Relaxed structures from a DFT study of Ti on Zr's site next to a vacancy of O in ZrO2 (P21/c)

They can include metastable forms and reference structures, such as a clean host or a free molecule. Learned potentials proposed many of the starting structures, and made any amorphous part.

A periodic cell (O95TiZr47, charge +2), relaxed in r2SCAN:
143
Lattice="-4.2817 -10.4501 -5.2588 4.2817 -10.4501 5.2588 -11.1779 5.2251 5.2588" pbc="T T T"
Zr -3.376 -10.244 -3.742
O -4.953 -9.101 -2.783
O -4.474 -11.78 -2.523
O -4.473 -6.562 -2.512
O -7.736 -9.504 -1.884
O -2.654 -14.85 -1.782
O -2.634 -9.57 -1.83
O -2.595 -4.292 -1.838
Zr -6.055 -10.666 -1.528
Zr -6.044 -5.457 -1.531
Zr -3.825 -13.286 -1.103
Zr -8.967 -8.056 -1.1
Zr -3.808 -8.053 -1.107
O -2.077 -17.548 -0.923
O -2.087 -12.211 -0.828
O -7.26 -12.144 -0.782
O -12.374 -6.989 -0.811
O -7.251 -6.932 -0.792
O -2.083 -6.943 -0.787
O -0.274 -19.795 -0.208
O -5.397 -14.414 -0.107
O -0.225 -14.432 -0.123
O -10.537 -9.188 -0.111
O -5.36 -9.175 -0.121
O -0.251 -9.198 -0.114
O -10.551 -3.954 -0.111
O -0.236 -3.963 -0.113
O -5.358 -3.944 -0.145
O -4.902 -11.722 0.117
O -10.058 -6.495 0.122
O -4.915 -6.489 0.12
O -3.068 -13.941 0.821
O -8.19 -8.752 0.787
O -3.014 -8.727 0.813
O -13.425 -3.475 0.807
O -8.199 -3.517 0.791
O -3.025 -3.466 0.754
Zr -1.349 -18.114 1.074
Zr -1.354 -12.867 1.097
Zr -6.484 -12.83 1.11
Zr -11.623 -7.63 1.108
Zr -6.489 -7.615 1.109
Zr -1.322 -7.606 1.094
Zr -11.665 -2.4 1.095
Zr -6.494 -2.394 1.097
Zr -1.323 -2.367 1.11
Zr 0.907 -10.339 1.412
Zr 0.892 -15.469 1.523
Zr -9.4 -10.241 1.521
Zr -4.235 -10.225 1.527
Zr -9.407 -5.007 1.533
Zr -4.254 -4.983 1.5
Zr 0.897 -5.007 1.536
Zr -4.26 0.21 1.526
Zr -4.259 -15.442 1.551
O -2.546 -16.625 1.781
O -7.682 -11.343 1.842
O -2.472 -11.299 1.813
O -12.827 -6.1 1.799
O -2.542 -6.097 1.803
O -7.684 -0.895 1.816
O -7.703 -6.145 1.865
O -2.55 -0.919 1.857
O -5.825 -14.327 2.526
O -0.668 -14.332 2.508
O -10.983 -9.136 2.517
O -5.804 -9.107 2.518
O -10.992 -3.888 2.51
O -5.836 -3.879 2.499
O -0.677 -3.854 2.516
O -5.83 1.336 2.526
O -0.316 -9.144 2.632
O -5.358 -17.017 2.743
O -10.507 -11.822 2.739
O -5.33 -11.785 2.749
O -0.148 -11.793 2.727
O -10.509 -6.588 2.744
O -0.256 -6.538 2.743
O -10.517 -1.351 2.748
O -5.347 -1.34 2.741
O -5.35 -6.555 2.763
O -8.649 -14.798 3.443
O -3.478 -14.792 3.417
O -8.631 -9.544 3.437
O -3.445 -9.531 3.429
O -8.66 -4.339 3.447
O -3.497 -4.294 3.397
O -8.651 0.831 3.451
Zr -6.925 -15.901 3.745
Zr -12.083 -10.688 3.711
Zr -6.925 -10.677 3.74
Zr -1.759 -10.677 3.744
Zr -12.098 -5.45 3.705
Zr -6.929 -5.439 3.744
Zr -1.827 -5.403 3.718
Zr -12.073 -0.212 3.732
Zr -6.922 -0.241 3.742
Zr -9.86 -13.312 4.136
Zr 0.49 -13.264 4.137
Zr -9.837 -8.075 4.149
Zr -4.689 -13.287 4.157
Zr -4.696 -8.054 4.161
Zr -9.846 -2.831 4.159
Zr -4.697 -2.811 4.158
Zr -9.795 2.335 4.179
Zr 0.344 -7.897 4.252
O -8.136 -12.184 4.448
O -2.953 -12.175 4.437
O 2.251 -11.951 4.454
O -2.976 -6.931 4.469
O -8.116 -1.764 4.459
O -8.179 -6.873 4.556
O -6.26 -3.948 5.143
O -6.29 -9.163 5.153
O -1.157 -9.162 5.165
O -10.954 -6.512 5.346
O -10.992 -11.768 5.369
O -5.795 -11.724 5.375
O -0.619 -11.713 5.36
O -5.811 -6.495 5.417
O -0.642 -6.497 5.38
O -10.932 -1.278 5.385
O -5.789 -1.276 5.378
O -10.881 3.906 5.354
O 1.272 -8.856 5.89
O -9.106 -8.68 6.099
O -3.957 -8.722 6.082
O -9.103 -3.521 6.132
O -3.923 -3.503 6.059
O -9.081 1.725 6.095
Zr -7.389 -7.597 6.4
Zr -2.26 -7.631 6.396
Zr -7.373 -2.42 6.376
Zr -5.137 -10.248 6.783
Zr -5.119 -4.98 6.784
O -8.563 -11.326 7.08
O -3.422 -6.112 7.099
O -8.55 -0.873 7.06
O -8.53 -5.98 7.312
O -6.689 -9.098 7.775
O -6.726 -3.937 7.794
O -6.223 -6.575 8.08
Ti -7.547 -5.623 9.065

A periodic cell (O95TiZr47, charge +1, net moment 1 μB), relaxed in r2SCAN:
143
Lattice="-4.2817 -10.4501 -5.2588 4.2817 -10.4501 5.2588 -11.1779 5.2251 5.2588" pbc="T T T"
Zr -3.386 -10.242 -3.75
O -4.957 -9.105 -2.766
O -4.481 -11.779 -2.508
O -4.47 -6.572 -2.516
O -7.75 -9.521 -1.866
O -2.65 -14.836 -1.787
O -2.633 -9.573 -1.822
O -2.61 -4.322 -1.829
Zr -6.056 -10.669 -1.524
Zr -6.04 -5.457 -1.536
Zr -3.826 -13.282 -1.103
Zr -8.97 -8.055 -1.1
Zr -3.804 -8.057 -1.105
O -2.073 -17.525 -0.911
O -7.257 -12.158 -0.79
O -2.087 -12.204 -0.824
O -12.381 -6.978 -0.816
O -2.077 -6.955 -0.79
O -7.246 -6.941 -0.801
O -0.252 -19.721 -0.167
O -5.394 -14.418 -0.108
O -0.232 -14.421 -0.124
O -10.54 -9.186 -0.112
O -5.364 -9.178 -0.116
O -0.249 -9.195 -0.112
O -10.547 -3.957 -0.112
O -5.372 -3.951 -0.136
O -0.241 -3.96 -0.117
O -4.909 -11.724 0.123
O -10.06 -6.494 0.119
O -4.911 -6.492 0.114
O -3.068 -13.936 0.823
O -8.197 -8.741 0.795
O -3.02 -8.725 0.821
O -13.4 -3.483 0.812
O -8.205 -3.507 0.802
O -3.038 -3.477 0.772
Zr -1.326 -18.117 1.071
Zr -1.346 -12.86 1.099
Zr -6.494 -12.839 1.11
Zr -11.636 -7.624 1.103
Zr -6.487 -7.616 1.104
Zr -1.315 -7.613 1.102
Zr -11.661 -2.399 1.097
Zr -6.492 -2.394 1.101
Zr -1.326 -2.362 1.099
Zr 0.922 -10.327 1.441
Zr 0.898 -15.464 1.521
Zr -4.248 -15.446 1.547
Zr -9.404 -10.239 1.523
Zr -4.24 -10.228 1.53
Zr -9.409 -5.008 1.533
Zr -4.254 -4.988 1.502
Zr 0.901 -4.995 1.528
Zr -4.262 0.211 1.53
O -2.536 -16.61 1.78
O -7.68 -11.337 1.833
O -2.482 -11.303 1.815
O -12.825 -6.096 1.802
O -7.693 -6.128 1.844
O -2.535 -6.099 1.802
O -7.683 -0.885 1.817
O -2.548 -0.906 1.849
O -5.821 -14.328 2.523
O -0.669 -14.333 2.505
O -10.984 -9.125 2.515
O -5.808 -9.106 2.516
O -10.987 -3.886 2.513
O -5.835 -3.879 2.505
O -0.677 -3.855 2.513
O -5.832 1.341 2.525
O -0.373 -9.126 2.621
O -5.352 -17.018 2.74
O -10.505 -11.806 2.744
O -0.163 -11.79 2.735
O -10.506 -6.582 2.743
O -5.347 -6.561 2.749
O -0.241 -6.537 2.745
O -5.352 -1.339 2.746
O -5.335 -11.788 2.753
O -10.51 -1.351 2.753
O -8.646 -14.797 3.443
O -3.48 -14.796 3.424
O -8.638 -9.555 3.437
O -3.454 -9.542 3.434
O -3.501 -4.31 3.408
O -8.662 -4.348 3.455
O -8.661 0.855 3.452
Zr -6.928 -15.898 3.738
Zr -12.081 -10.679 3.715
Zr -6.927 -10.68 3.742
Zr -1.76 -10.678 3.745
Zr -12.095 -5.447 3.71
Zr -6.926 -5.444 3.738
Zr -1.816 -5.409 3.716
Zr -12.073 -0.215 3.734
Zr -6.936 -0.231 3.742
Zr -9.866 -13.315 4.142
Zr 0.497 -13.268 4.143
Zr -9.835 -8.071 4.15
Zr -4.689 -13.287 4.159
Zr -4.695 -8.054 4.157
Zr 0.366 -7.919 4.24
Zr -9.845 -2.832 4.164
Zr -4.7 -2.818 4.164
Zr -9.834 2.382 4.162
O -2.954 -12.179 4.44
O 2.216 -12.043 4.436
O -8.13 -12.183 4.45
O -8.152 -6.908 4.51
O -2.965 -6.942 4.458
O -8.117 -1.76 4.455
O -6.275 -9.175 5.147
O -6.269 -3.953 5.144
O -1.147 -9.169 5.164
O -10.976 -11.745 5.369
O -5.789 -11.725 5.379
O -0.626 -11.715 5.368
O -10.946 -6.509 5.354
O -5.797 -6.495 5.385
O -0.629 -6.504 5.374
O -10.932 -1.274 5.387
O -5.79 -1.274 5.379
O -10.901 3.919 5.387
O 1.264 -8.831 5.924
O -9.101 -8.694 6.089
O -3.953 -8.716 6.081
O -9.107 -3.501 6.139
O -3.932 -3.501 6.064
O -9.089 1.739 6.088
Zr -7.376 -7.595 6.393
Zr -2.253 -7.626 6.388
Zr -7.368 -2.412 6.384
Zr -5.137 -10.24 6.788
Zr -5.143 -4.998 6.795
O -8.557 -11.328 7.081
O -3.411 -6.103 7.087
O -8.545 -0.86 7.059
O -8.546 -6.039 7.206
O -6.701 -9.104 7.773
O -6.713 -3.904 7.785
O -6.219 -6.572 8.021
Ti -7.649 -5.578 9.042

A periodic cell (O95TiZr47, net moment 2 μB), relaxed in r2SCAN:
143
Lattice="-4.2817 -10.4501 -5.2588 4.2817 -10.4501 5.2588 -11.1779 5.2251 5.2588" pbc="T T T"
Zr -3.399 -10.242 -3.764
O -4.964 -9.108 -2.752
O -4.48 -11.78 -2.513
O -4.469 -6.576 -2.518
O -2.644 -14.822 -1.794
O -2.636 -9.576 -1.824
O -7.764 -9.536 -1.844
O -2.627 -4.353 -1.815
Zr -6.055 -10.67 -1.524
Zr -6.037 -5.449 -1.536
Zr -3.826 -13.28 -1.107
Zr -8.97 -8.053 -1.101
Zr -3.807 -8.061 -1.106
O -2.073 -17.499 -0.897
O -7.252 -12.169 -0.798
O -2.087 -12.198 -0.823
O -12.381 -6.975 -0.825
O -2.076 -6.967 -0.803
O -7.242 -6.946 -0.807
O -0.256 -19.669 -0.128
O -5.393 -14.418 -0.112
O -0.235 -14.413 -0.123
O -10.542 -9.183 -0.115
O -5.374 -9.18 -0.112
O -0.249 -9.19 -0.116
O -10.545 -3.957 -0.116
O -5.388 -3.956 -0.122
O -0.244 -3.96 -0.119
O -4.911 -11.723 0.121
O -10.061 -6.492 0.118
O -4.909 -6.495 0.111
O -3.067 -13.932 0.819
O -8.206 -8.727 0.806
O -3.034 -8.724 0.822
O -13.382 -3.493 0.81
O -8.214 -3.498 0.811
O -3.056 -3.487 0.807
Zr -1.318 -18.112 1.074
Zr -1.338 -12.854 1.102
Zr -6.497 -12.843 1.109
Zr -11.645 -7.619 1.099
Zr -6.488 -7.615 1.102
Zr -1.319 -7.615 1.102
Zr -11.659 -2.397 1.095
Zr -6.491 -2.396 1.105
Zr -1.337 -2.358 1.081
Zr -4.242 -15.452 1.537
Zr 0.899 -15.457 1.523
Zr 0.92 -10.291 1.475
Zr -9.408 -10.234 1.528
Zr -4.246 -10.229 1.531
Zr -9.411 -5.007 1.533
Zr -4.258 -4.996 1.511
Zr 0.901 -4.987 1.523
Zr -4.26 0.214 1.53
O -2.527 -16.587 1.784
O -7.677 -11.327 1.826
O -2.497 -11.312 1.815
O -12.824 -6.091 1.799
O -7.688 -6.115 1.833
O -2.529 -6.101 1.803
O -7.684 -0.878 1.815
O -2.548 -0.892 1.851
O -5.819 -14.328 2.519
O -0.673 -14.332 2.503
O -10.983 -9.113 2.514
O -5.816 -9.105 2.517
O -10.985 -3.882 2.512
O -5.836 -3.88 2.512
O -0.676 -3.862 2.513
O -5.832 1.344 2.518
O -0.477 -9.105 2.579
O -5.344 -17.019 2.739
O -10.504 -11.795 2.748
O -0.173 -11.785 2.744
O -10.505 -6.575 2.746
O -5.348 -6.567 2.741
O -0.222 -6.543 2.742
O -5.342 -11.79 2.752
O -10.507 -1.35 2.751
O -5.357 -1.341 2.751
O -8.642 -14.799 3.443
O -3.486 -14.799 3.431
O -8.647 -9.561 3.447
O -3.47 -9.557 3.438
O -3.507 -4.333 3.429
O -8.664 -4.351 3.46
O -8.668 0.869 3.452
Zr -6.927 -15.896 3.731
Zr -12.079 -10.674 3.721
Zr -6.931 -10.679 3.744
Zr -1.764 -10.682 3.743
Zr -12.095 -5.444 3.714
Zr -6.925 -5.444 3.737
Zr -1.798 -5.418 3.716
Zr -12.076 -0.215 3.734
Zr -6.944 -0.222 3.739
Zr -9.873 -13.322 4.148
Zr -4.69 -13.287 4.157
Zr 0.512 -13.261 4.164
Zr -9.836 -8.06 4.157
Zr -4.693 -8.055 4.156
Zr 0.396 -7.968 4.2
Zr -9.847 -2.83 4.163
Zr -4.698 -2.825 4.167
Zr -9.863 2.417 4.151
O -8.127 -12.188 4.445
O -2.959 -12.184 4.442
O -2.955 -6.956 4.445
O -8.116 -1.755 4.449
O 2.18 -12.116 4.469
O -8.136 -6.927 4.488
O -6.271 -9.175 5.149
O -1.134 -9.177 5.15
O -6.273 -3.953 5.145
O -10.964 -11.728 5.37
O -5.788 -11.722 5.378
O -0.64 -11.715 5.38
O -10.941 -6.505 5.366
O -5.786 -6.491 5.362
O -0.616 -6.51 5.365
O -10.935 -1.27 5.383
O -5.79 -1.268 5.381
O -10.913 3.933 5.373
O 1.247 -8.793 5.966
O -9.104 -8.684 6.099
O -3.947 -8.711 6.078
O -9.113 -3.478 6.136
O -3.935 -3.49 6.069
O -9.095 1.75 6.084
Zr -7.361 -7.591 6.392
Zr -2.235 -7.619 6.375
Zr -7.364 -2.4 6.384
Zr -5.135 -10.231 6.793
Zr -5.148 -5.006 6.8
O -8.552 -11.324 7.073
O -3.388 -6.09 7.069
O -8.54 -0.849 7.056
O -8.518 -6.026 7.154
O -6.712 -9.108 7.775
O -6.697 -3.878 7.774
O -6.176 -6.579 7.97
Ti -7.727 -5.503 8.965
